{"formula": "gas-phase dissociative ionization e⁻ + iPr-fmd → (CH3)2CHNCHNC(CH3)2 + H⁺ + 2 e⁻", "case": "parent molecule: the neutral radical of the N,N'-diisopropylformamidinato ligand", "xc": "ωB97M-V//ωB97X-D3(BJ)", "remark": "not checked against measurements", "thermochemical threshold energy at 0 K [eV]": 14.87}
{"formula": "NF₂⁻ formation from gaseous CF₃NF₂ by electron-induced ion-pair dissociation, leaving CF₃⁺", "case": "parent molecule: pentafluoromethylamine", "xc": "r2SCAN-D4//ωB97X-D3(BJ)", "remark": "not checked against measurements", "thermochemical threshold energy at 0 K [eV]": 10.66}